Computed values

## Al/Rh-terminated RhAl(110) with O in a subsurface interstitial position, weakest-bound O at 10.6 atoms/nm² (8/cell), most stable site at 2.15–4.3 Å depth, others still adsorbed
rev-vdW-DF2 results
remark: the layer reconstructs the surface, and other reconstructions may be lower; a whole plane shifted sideways, so it may depend on the slab's size
height h of O above the top atoms of the bare surface: -3.06 Å
minimum O–Al interatomic distance: 1.80 Å
minimum O–Rh interatomic distance: 2.08 Å
shortest distance from this oxygen atom to another oxygen atom of the layer: 4.81 Å
QTAIM charge of O: -1.44 e